Crystal  Space group  System  Theory  Remark  Result
Cl loss from SiH2Cl2* to give SiH2Cl* and Cl* on the Si-terminated (110) facet of Mo3Si already carrying 17.7 Mo adatoms per nm²  -  in-plane cell area 1.35 nm²  RPBE//rev-vdW-DF2  a reactant or product has no intact minimum; it binds differently on the clean surface; further bonds break past the saddle  transition-state energy relative to that on the clean surface, both referenced to the gas phase 0.23 eV
(101) surface of α-cristobalite SiO2 with 4.9 Q³ silanols per nm²  -  reaction O-SnI3* + H2O → O-SnI2(OH)* + HI (co-reactant's ligand exchange; following O-H* + SnI4 → O-SnI3* + HI; the grafted Sn is bonded to one O of the surface), in-plane supercell area of 1.63 nm²  transition-state theory on HSE06-D3(BJ)//r2SCAN+rVV10 with a ωB97M-V cluster correction  r2SCAN+rVV10 missed its lab check on barriers; the products lie above the transition state; the saddle may be that of another motion  log10 k for the surface reaction of the adsorbed reactant (k in s⁻¹, 300 °C) 1.7; log10 k for the surface reaction of the adsorbed reactant (k in s⁻¹, 400 °C) 3.2
polar orthorhombic hafnium oxide  #29  (Ti_Hf–O_i) defect complex, charge -1, spin 1/2, about C1 symmetry, nucleus: O with 2 Hf at 2.02 to 2.10 Å and 1 Ti at 2.14 Å, 4.0 Å from the atom with the most spin  PBEsol on HSE06 geometries  this charge is never the stable one; the electron may be partly the host's own  isotropic hyperfine interaction with the oxygen-17 nucleus -4.61 MHz; electron–nuclear dipolar coupling constant T for ¹⁷O (A∥ = A_iso + 2T) -8.63 MHz; electric quadrupole interaction constant eQV_zz/h of O-17 2.03 MHz; Voronoi spin population of the atom 0.053 electrons
In-Ga-Zn oxide (amorphous, 1:3:6 metal atomic ratio)  -  O atom (bonded to 1 Ga and 3 Zn; 3.12 Å from the defect) at an O vacancy holding two H (charge +2; as one H on metal and a hydroxyl; the missing O was bonded to 4 Zn; nearest metals Zn at 1.8 Å, Zn at 2.1 Å, Zn at 2.7 Å, Zn at 2.9 Å and Ga at 3.5 Å)  LAK on r2SCAN geometries  such values missed their lab check; a learned potential made the glass  ¹⁷O C_Q 2.81 MHz
La-doped rutile TiO2 with 2 La replacing Ti and 1 O vacancy per 16 formula units  -  stress-free P1 cell, most stable atomic arrangement found, axes from the ideal rutile unit cell (a ≤ b)  DFT (LDA)  the same calculation in r2SCAN+rVV10 missed its lab check; the rutile cell is partly reconstructed; the rutile cell can't hold a distortion that may lower it; the cell is polar, so this may be a frozen ferroelectric's response; undoped rutile TiO2 comes out much too soft  frequency of the soft mode polarized along c 48 cm⁻¹; fractional soft-mode contribution to ε_ion along a 0.13; soft-mode share of the b-axis lattice permittivity 0.19; soft-mode fraction of the ionic dielectric constant along c 0.27
reaction Mo(acac)3* + O* → Mo(acac)2* + CH3C(O)2CHC(CH3)O* on Mo(110) precovered with 6.8 O per nm²  -  1.75 nm² cell, acac: acetylacetonate  r2SCAN+rVV10//rev-vdW-DF2  the same calculation in rev-vdW-DF2 missed its lab check on clean surfaces' barriers; a lower path, on which other bonds change too, may exist  activation energy E_a (reference: reactants adsorbed separately) 1.91 eV
H-terminated Si(100)-(2×1) (one H per dimer atom)  -  N atom (in C2H6N; bonded to 2 C, and to Si of the surface) of the adsorbed product of the step Si-H* + HfCp(NMe2)3 → Si-NMe2* + HfH(C5H5)(NMe2)2, 0.85 nm⁻² coverage  r2SCAN ΔSCF on r2SCAN+rVV10 geometries  not checked against measurements; the product may have lower forms  core-level shift of N 1s, referenced to N bonded to 2 C and Hf in isolated HfCp(NMe2)3, mean of 3 such atoms -0.03 eV; initial-state effect on the N 1s CLBE shift, referenced to N bonded to 2 C and Hf in HfCp(NMe2)3 vapor, mean over 3 such atoms 1.22 eV; screening contribution to the N 1s binding-energy shift relative to N bonded to 2 C and Hf in cyclopentadienyltris(dimethylamido)hafnium vapour, averaged over 3 such atoms -1.25 eV
reactant complex of the gas-phase oxidative addition Ru(cymene) + CH3OH → RuH(cymene)(CH3O)  -  triplet; cymene: p-cymene  r2SCAN-D4//ωB97X-D3(BJ) (ωB97X-V for some structures)  not checked against measurements  H(298 K) − ΣH(free reactants, 298 K) -73.9 kJ mol⁻¹
Sc-doped polar orthorhombic (Pca2_1) ZrO2 with Sc on 6.25% of cation sites, compensating vacancies on 1.56% and uncompensated vacancies on 3.12% of the O sites  -  no applied stress, one quasirandom Zr30Sc2O61 supercell, single-domain homogeneous reversal by way of the T phase (P4_2/nmc)  HSE06 on r2SCAN+rVV10 geometries  not checked against measurements; probably an upper bound  transition-state energy for polarization switching, relative to the initial polar state 30.1 meV per formula unit
an O vacancy with added H near the interface of amorphous SiO2 on amorphous InGaZnO4 (model 2)  -  0.5 Å into the amorphous InGaZnO4 from interface 2  DFT-HSE06  one site in one model; the defect moves or rebonds away from this site; a lower structure may be missing; the passivant doesn't stay bonded at the defect; includes a wider rearrangement of the stack; not checked against measurements  reaction energy of passivation with H2 as the atomic reservoir, E_F at midgap of amorphous InGaZnO4 (negative if exothermic) -1.13 eV
fluorine-on-oxygen substitutional defect in amorphous indium-gallium-zinc oxide (In:Ga:Zn molar ratio of 5:1:6)  -  -  HSE06 (relaxed in HSE06)  a learned potential made the glass; not checked against measurements; some of the neutral vacancies are shallow in r2SCAN, and may ionise in a larger cell  standard deviation over sites of the Fermi level, counted upwards from the conduction band minimum, at which the ion takes two electrons and parts into a neutral O vacancy and a distant ion (charge +1) 0.27 eV
In-Ga-Zn oxide (amorphous, 2:1:3 metal atomic ratio)  -  Zn atom (neighbours O at 1.90, 1.93, 1.98 and 2.43 Å; nearest metal Zn at 2.82 Å; 3.81 Å from the defect) at an O vacancy (charge +2; the missing O was bonded to 2 Ga and 1 Zn; nearest metals Ga at 1.4 Å, Zn at 2.2 Å, Ga at 2.5 Å, Zn at 2.7 Å and Zn at 2.8 Å)  HSE06 on r2SCAN geometries  such values missed their lab check; a learned potential made the glass; includes a lasting rearrangement of the glass  C_Q (e²qQ/h) of ⁶⁷Zn 34.4 MHz; electric field gradient asymmetry parameter 0.74